At the HSE06+D3(BJ) level, In3Te4 in #166 (-0.8% uniaxial strain along [1-100]) shows a calculated band gap of 0.00 eV.